DFT results

HSE06 run on wurtzite AlN (P63mc), interstitial C, charge 0, spin 1, about Cs symmetry, nucleus: Al with 4 N at 1.92 to 1.96 Å, 2.49 Å from the atom with the most spin (remark: the ground state is unsure; the isotropic part lacks core polarization) finished: principal ²⁷Al hyperfine value (smallest in size) = -0.65 MHz, principal ²⁷Al hyperfine value (middle in size) = -5.75 MHz, principal ²⁷Al hyperfine value (largest in size) = -6.00 MHz
HSE06 run on α-alumina (R-3c, rhombohedral), oxygen divacancy (Vac_O–Vac_O), charge +1, spin 1/2, about Ci symmetry, nucleus: Al with 4 O at 1.85 to 1.97 Å, 3.27 Å from the atom with the most spin, mean of 2 alike (remark: the isotropic part lacks core polarization) finished: principal ²⁷Al hyperfine value (smallest in size) = -72.8 MHz, principal ²⁷Al hyperfine value (middle in size) = -98.0 MHz, principal ²⁷Al hyperfine value (largest in size) = -112 MHz